compound	space group	system	theory	remark	result	measured
MnDy2SbO7	Imma, No. 74	element: Mn	PBEsol+U+V (U and V by linear response)	4f moments left out	maximum local magnetic moment (PBEsol+U+V) 3.49 μB	-
C14 Os2Y	-	(10-12) surface plane	r²SCAN+rVV10	-	work function Φ 3.60 eV	-
BeCdS2	I-42d, No. 122	-	DD-r²SCANH with spin-orbit coupling	-	Eg^dir − Eg (DD-r2SCANH) 0.00 eV	-
Zr7Pd16InGa8	Fm-3m	-	GGA-PBEsol	-	formation energy per atom -0.72 eV atom⁻¹	-
CaNb2O6	Pbcn	-	r²SCAN+rVV10	-	volumetric mass density 4.79 g/cm³; energy relative to competing phases -36 meV per atom; cohesive energy (E_coh) 6.82 eV atom⁻¹	density = 4.78 g/cm³ (orthorhombic, single crystal, X-ray density, X-ray diffraction)
manganese mononitride	F-43m, No. 216	-	r²SCAN	-	mean atomic volume 11.0 Å^3/atom	-
Y5TeSe4	C2/m	-	r²SCAN	-	net magnetization 0.00 μB/atom	-
pyrophanite (manganese titanate)	R-3, No. 148	-	r²SCAN0	-	calculated smallest valence-to-conduction band separation at the same k-point 4.92 eV; volumetric mass density 4.68 g/cm³; energy relative to competing phases -33 meV per atom	density = 4.54 g/cm³ (pyrophanite)
4H-zinc sulfide	-	-	mBJ	-	calculated Eg^dir − Eg (mBJ) 0.00 eV	-
SrHf15Ti16Al16	P-3m1	no spin	r²SCAN	-	mean atomic volume 18.4 Å^3/atom	-
Sn2As2Te5	P-3m1, No. 164	-	HSE	-	HSE06 band gap of the free-standing monolayer 0.45 eV	-
PbIn2ZnP4	I-42m, No. 121	-	r²SCAN	-	volumetric mass density 5.24 g/cm³; energy relative to competing phases 89 meV per atom; cohesive energy (E_coh) 3.05 eV atom⁻¹	-
AlY3N	Pm-3m, No. 221	-	r²SCAN	-	formation energy per atom -1.06 eV atom⁻¹	-
TiAu2	I4/mmm	-	r²SCAN	-	A({001})/A_total from the Wulff construction 2.9 %	-
Ca12Ag5In	Immm	-	r²SCAN	-	volumetric mass density 3.35 g/cm³; energy relative to competing phases 20 meV per atom; cohesive energy (E_coh) 2.58 eV atom⁻¹; total DOS at the Fermi energy 0.63 per eV per atom	-
Ba3CaCr4P8O32	C2, No. 5	-	HSE	the magnetic order is undecided	maximum local magnetic moment 1.69 μB; μ_0M_s 0.15 T; energy change from FM to the most stable non-FM ordering 0.0 meV per magnetic atom	-